{"formula": "Sc3AgGa2", "sg": "P-3m1", "xc": "DFT-r2SCAN", "bulk modulus [GPa]": 87}
{"formula": "Ag2ZnInS4", "sg": "I-4", "xc": "DFT-r2SCAN", "EFG Vzz (Zn) [×10²¹ V/m²]": 0.08, "electric field gradient asymmetry η at the zinc nucleus": 0.00, "Zn quadrupolar coupling constant CQ (absolute value) [MHz]": 0.236, "highest ν_NQR(Zn) [MHz]": 0.071, "EFG Vzz (In) [×10²¹ V/m²]": -0.41, "electric field gradient asymmetry η at the indium nucleus": 0.00}
{"formula": "MnS", "sg": "Amm2", "observed": "MnS (α, Fm-3m): ordered moment 5 μB (for Mn, 4.2 K)", "xc": "DFT-r2SCAN", "largest magnetic moment from the spin density integrated over an atomic sphere [Bohr magnetons]": 4.14}
{"formula": "BaNd2ZnS5", "sg": "I4/mcm", "xc": "r²SCAN shifted to the HSE06 gap", "n⊥c (λ = 589 nm)": 2.66, "index of refraction for c-polarized light (589 nm)": 2.62}